Within DFT (r2SCAN), LaSi2 on CdZnTe2(001) is found to have an interfacial energy σ of -0.74 J/m². Within DFT (r2SCAN), the TaRu/SiGe(110) contact is found to have an interfacial energy σ of 0.10 J/m². the YSn3/ZnO(000-1) contact was studied in DFT (r2SCAN), where its interfacial energy σ equals -1.58 J/m². Within DFT (r2SCAN), HfSi on Si(110) is found to have an interfacial energy σ of 1.43 J/m².